{"compound": "CoNiSi2", "space_group": "P21", "method": "DFT (LDA)", "density of states within about 0.2 eV of the Fermi energy [states/eV per atom]": 0.401}
{"compound": "ZrVW", "space_group": "Imma", "method": "DFT-PBEsol", "density of states within about 0.2 eV of the Fermi energy [states/eV per atom]": 1.118}
{"compound": "rock-salt NbC", "space_group": "Fm-3m", "method": "DFT-PBE", "density of states within about 0.2 eV of the Fermi energy [states/eV per atom]": 0.371, "Fermi velocity averaged over the Fermi surface [10⁵ m/s]": 8.034}
{"compound": "Ti2HfCN2", "space_group": "Imm2", "method": "LAK", "density of states within about 0.2 eV of the Fermi energy [states/eV per atom]": 0.343}
{"compound": "MgLiSn", "space_group": "F-43m", "system": "uniaxial strain ε = +2% along [111]", "method": "SCAN", "density of states within about 0.2 eV of the Fermi energy [states/eV per atom]": 0.413, "Fermi velocity averaged over the Fermi surface [10⁵ m/s]": 8.725, "strain energy Es [meV per atom]": 1.210, "σ_uniaxial (tensile > 0) [GPa]": 0.899}
{"compound": "NbS2", "system": "sheet", "method": "DFT-PBE", "density of states within about 0.2 eV of the Fermi energy [states/eV per atom]": 0.887}
{"compound": "V6BiSb", "space_group": "P-6m2", "system": "(11-20) plane strained biaxially by +3%", "method": "DFT-PBE", "density of states within about 0.2 eV of the Fermi energy [states/eV per atom]": 0.830, "strain energy Es [meV per atom]": 18.73, "direction-averaged in-plane stress σip (positive for tension) [GPa]": 6.521}
{"compound": "AgInSe2", "space_group": "R-3m", "method": "PBEsol+D3", "density of states within about 0.2 eV of the Fermi energy [states/eV per atom]": 0.361, "Fermi velocity averaged over the Fermi surface [10⁵ m/s]": 4.846}